## KNi₂AlO₆ (space group P3̄1m), temperature: 300
Boltzmann equation in PET-MAD, on a structure that the potential relaxed and DFT didn't results
mean LTC at 300 K (phonon Boltzmann equation, machine-learned force field): 17.21 W/m·K
κph at 300 K along the most thermally conductive direction, from the BTE using a machine learning potential (MLP): 24.36 W/m·K
lattice thermal conductivity along the least conductive direction at 300 K (BTE, machine-learned potential): 2.92 W/m·K
MLIP-based Boltzmann-transport lattice thermal conductivity anisotropy (highest/lowest direction) at 300 K: 8.35
average isotopically pure lattice thermal conductivity at 300 K (BTE, machine-learning potential): 17.90 W/m·K
average phonon linewidth as a percentage of frequency at 300 K from a BTE calculation with a machine learning potential (MLP): 1.2 %